Calculated properties

r2SCAN with HSE06 band edges gives Hf on Sc's site in Au3ScO6 [P-1] (in equilibrium with the phases into which the crystal would decompose) (remark: further charges may be stable) a formation energy with Fermi level in mid gap of 0.75 eV.

r²SCAN gives TlAg2AuF8 [P-1] a field gradient Vzz (Au) of -11.7 ×10²¹ V/m² and a field gradient's asymmetry (Au) of 0.26.

r2SCAN with spin–orbit coupling predicts that Cr2Mn [Cmcm] has a magnetic anisotropy constant of 0.12 MJ/m³ and a magnetic anisotropy energy of 0.010 meV per magnetic atom.

r2SCAN with HSE06 band edges predicts that La_Ba in BaAu2O4 [I41/a] (host decomposition products as atomic reservoirs) (remark: further charges may be stable) has a formation energy with Fermi level in mid gap of 0.71 eV.

r2SCAN+rVV10 predicts that B2S2O9 [C2] has a rms displacement along one axis at 298 K (B) of 0.080 Å, a rms displacement along one axis at 298 K (S) of 0.074 Å and a rms displacement along one axis at 298 K (O) of 0.093 Å.

DD-RSH-CAM predicts that K_In in indium gallium zinc oxide (ZnInGaO4) [R3m] (remark: further charges may be stable; this method failed its lab check on such levels) has a transition level above valence band (0/-1) of 2.14 eV and a transition level below conduction band (0/-1) of 2.33 eV.

HSE06 with spin–orbit coupling predicts that holes in cubic Pb2ScTaO6 [Fm-3m] has a highest power factor over relaxation time (300 K) of 9.7 ×10¹⁰ W/(m K² s), a highest power factor over relaxation time (600 K) of 35 ×10¹⁰ W/(m K² s) and a highest power factor over relaxation time (900 K) of 73 ×10¹⁰ W/(m K² s).

GW (G₀W₀@r2SCAN) predicts that AgCuAl2O4 [P-6m2] has a calculated least direct gap of 3.42 eV, a calculated band gap with spin-orbit coupling of 2.31 eV and a calculated least direct gap with spin-orbit coupling of 3.37 eV.

r2SCAN with spin–orbit coupling gives hexagonal GST124 (remark: The undoped crystal's own electrons and holes change the coefficient by 10 μV/K or more up to 10¹⁸ per cm³ at 300 K, up to 10¹⁹ at 600 K and up to 10²⁰ at 900 K, and the second set's often at heavier doping and lower temperature too. Those values hang on the gap, and on giving electrons and holes the same relaxation time. r2SCAN usually makes a gap too narrow. HSE06 gives these bands a gap of 0.21 eV) a undoped Seebeck coefficient with scattering by density of states (300 K) of 41 μV/K, a undoped Seebeck coefficient with scattering by density of states (600 K) of 21 μV/K and a undoped Seebeck coefficient with scattering by density of states (900 K) of 14 μV/K.

r²SCAN predicts that the 197Au Mössbauer spectrum of Pt2AuZn [P4/mmm] has a quadrupole splitting (Au) of -0.27 mm/s, a field gradient Vzz (Au) of -2.54 ×10²¹ V/m² and a field gradient's asymmetry (Au) of 0.00.

r2SCAN+rVV10 with HSE06 band edges gives R-3c AlF3(11-20) on C2/c Bi2Se3O10(110) (remark: this method missed its lab check) a conduction offset (film less substrate) of 2.81 eV.

r²SCAN gives tetragonal CuRh2O4 a spin wave stiffness of 260 meV Å² and an exchange stiffness of 1.4 pJ/m.

r²SCAN gives Cu2AuAlSe4 [I-42m] a field gradient Vzz (Au) of 3.66 ×10²¹ V/m² and a field gradient's asymmetry (Au) of 0.00.

r2SCAN with spin–orbit coupling gives CrMn2Co3 [Cmmm] an orbital moments (spins along b, Cr) of 0.000 μB and an orbital moments (spins along a, Cr) of 0.003 μB.

HSE06 with spin–orbit coupling gives electrons in Au3NbTe4 [P-43m] a highest power factor over relaxation time (300 K) of 35 ×10¹⁰ W/(m K² s), a highest power factor over relaxation time (600 K) of 44 ×10¹⁰ W/(m K² s) and a highest power factor over relaxation time (900 K) of 47 ×10¹⁰ W/(m K² s).

r²SCAN gives the 193Ir Mössbauer spectrum of Ti6RhIr [Cmmm] a quadrupole splitting (Ir) of 4.01 mm/s, a field gradient Vzz (Ir) of 26.0 ×10²¹ V/m² and a field gradient's asymmetry (Ir) of 0.02.

r2SCAN+rVV10 shifted to the HSE06 gap gives C18H20N4O4 [P1] an efficiency of an ideal solar cell 0.5 μm thick by direct absorption of 1.1 %.

HSE06 with spin–orbit coupling predicts that As2Te2Se [R-3m] has a undoped carriers of each sign (300 K) of 4.6e+13 per cm³.

r2SCAN+rVV10 with HSE06 band edges predicts that Hg_i in ordered Mg0.25Hg0.75Te [P-43m] (in the growth limit that most favours this defect) (remark: further charges may be stable) has a formation energy with Fermi level at valence band top (charge +2) of -0.30 eV, a formation energy with Fermi level at valence band top (charge +1) of 0.46 eV and a formation energy with Fermi level at valence band top (charge 0) of 1.22 eV.

r2SCAN+rVV10 predicts that the 197Au Mössbauer spectrum of BaAuSbSe3 [P21/m] has a quadrupole splitting (Au) of -0.97 mm/s, a field gradient Vzz (Au) of -8.58 ×10²¹ V/m² and a field gradient's asymmetry (Au) of 0.62.

r2SCAN with spin–orbit coupling predicts that PtCrHfO6 [P42nm] has an orbital moments (spins along a, Pt) of 0.003 μB.

r2SCAN+rVV10 gives Cs2LiNpCl6 [Fm-3m] a nearest neighbours (Li–Cl) of 2.55 Å, a nearest neighbours (Np–Cl) of 2.72 Å and a nearest neighbours (Cs–Cl) of 3.73 Å.

r2SCAN with spin–orbit coupling gives Sc4MnAl3 [Pmmm] a magnetic anisotropy constant of 0.056 MJ/m³ and a magnetic anisotropy energy of 0.054 meV per magnetic atom.

r2SCAN with spin–orbit coupling gives kagome iron monostannide an orbital moments (spins along c, Fe) of 0.070 μB and an orbital moments (spins along a, Fe) of 0.069 μB.